Computed values

Crystal & Case & Method & Remark & Result \\
\hline
H-elimination step cyclo[CH(CH$_{3}$)CH$_{2}$CH$_{2}$CH$_{2}$CH$_{2}$]* → cyclo[C(CH$_{3}$)CH$_{2}$CH$_{2}$CH$_{2}$CH$_{2}$]* + H* on an Rh(211) slab & - & rev-vdW-DF2 & not checked against measurements & reaction energy (each species adsorbed separately) -0.28 eV \\
gaseous MoO2Me & name: methyldioxomolybdenum & B2GP-PLYP-D3(BJ)//ωB97X-D3(BJ) & not checked against measurements; a ground state's spin is unsure; spin-contaminated & anion vertical detachment energy 2.42 eV \\
reaction SiHN(CH3)2* → SiN(CH3)2* + H* on Si-terminated ZrSi2(021) (axes c < a < b) & - & rev-vdW-DF2 & - & Si-H distance in the transition state (breaking bond) 2.05 Å; magnitude of the transition state's imaginary frequency (rigid slab) 692 cm-1; net Bader charge on the adsorbate in the transition state -0.40 e; zero-point correction to the forward barrier -0.09 eV \\
gaseous Au(C2H4) & name: (ethylene)gold & ωB97X-D3(BJ) & - & Hirshfeld charge on the Au atom -0.06 e; Hirshfeld charge on the ethylene ligand 0.06 e; Hirshfeld spin population on the Au atom 0.86; Hirshfeld spin population on the ethylene ligand 0.14 \\
gas-phase ion-pair formation e⁻ + GeH3Ph → GeH3⁻ + Ph⁺ + e⁻ & - & r2SCAN-D4//ωB97X-D3(BJ) & not checked against measurements & thermochemical threshold energy at 0 K 10.10 eV \\
clean Ru(0001) surface & reaction RuCpEt(CO)2 → C9H9O2Ru* + H* (by C-H scission; RuCpEt(CO)2 = dicarbonyl(cyclopentadienyl)(ethyl)ruthenium) at a full inhibitor layer of bis(dimethylamino)dimethylsilane (bound by SiMe2(NMe2)2 → SiC6H17N2* + ½ H2; 1.9 per nm²), 1.57 nm² cell, gas at 10 Pa & transition-state theory on optB88-vdW//r2SCAN+rVV10 & not checked against measurements; an unconfirmed saddle; assumes that the H is carried off; the inhibitors move aside, over an unknown barrier; with estimated vibrations & log10 of the net rate per site in s⁻¹, ignoring competing reactions (150 °C) -8.4; log10 of the net rate per site in s⁻¹, ignoring competing reactions (250 °C) -7.4; log10 of the net rate per site in s⁻¹, ignoring competing reactions (350 °C) -6.7 \\
($\bar{1}$11)-oriented monoclinic HfO$_{2}$ after surface hydroxylation (2.3 × 10¹⁴ terminal and 2.3 × 10¹⁴ bridging OH groups/cm²) & surface Hf atom (bonded to 7 O; 1.8 Å below the adsorbate-free surface's top heavy atom) beside intact adsorbed TaCl5, coverage 0.76 per nm² & r2SCAN ΔSCF on r2SCAN+rVV10 geometries & its lab check passed, but had no case like this; a bond of the surface opens; less sure for a transition metal in a compound & core-level Hf 4f7/2 binding-energy shift (relative to the substrate's own line) 0.18 eV; initial-state part of the Hf 4f7/2 shift (relative to the substrate's own line) 0.10 eV; final-state (screening) part of the Hf 4f7/2 shift (relative to the substrate's own line) 0.08 eV \\
aqueous [WO2Cl2(H2O)2] & distorted octahedral, singlet & ωB97M-V/SMD//B3LYP-D4 with no outer waters & - & HOMO energy -10.863 eV; LUMO energy (may be a diffuse state) -0.390 eV; continuum solvation energy -128.9 kJ/mol; dipole moment 12.35 D \\
Ga(NMe2)3 adsorbed on bare amorphous InGaZnO4 & coverage 0.86 per nm², intact & r2SCAN+rVV10 & not checked against measurements; the gap nearly closes, so it's sensitive to the cell and method; one small patch, and a learned potential made the glass; counts from the monomer, though the vapour can be largely dimers; a bond of the surface opens & adsorption energy (negative if bound) -4.19 eV \\
Ru(EtCp)2 adsorbed on bare monoclinic ZrO2(-111) & coverage 0.75 per nm², intact & RPBE-D3//r2SCAN+rVV10 & not checked against measurements & adsorption energy (negative if bound) -1.05 eV \\
N on O's site with added H near the interface of amorphous Al2O3 on amorphous InGaZnO4 & 2.5 Å into the amorphous InGaZnO4 from interface 1 & r2SCAN & one site in one model; includes a wider rearrangement of the stack; its depth differs with its charge; not checked against measurements & passivation reaction energy (negative if exothermic) exchanging atoms with H2 molecules (Fermi level at mid-gap of amorphous InGaZnO4) -1.74 eV \\
isolated slab with 8 metal-atom layers built from bulk P42/nmc Hf$_{0.5}$Zr$_{0.5}$O$_{2}$ in the (112) orientation & indexed on a 3.6 × 3.6 × 5.2 Å cell, Hf and Zr in alternate planes, with 1 H2O taken up on each face per 37 Å² cell & r2SCAN on r2SCAN+rVV10 geometries & the same calculation in r2SCAN+rVV10 missed its lab check; it may have no barrier to the lower form; rough, as the bare film leaves this phase; only metastable & energy change from the bare film (per H2O taken up, negative if favorable) -1.932 eV \\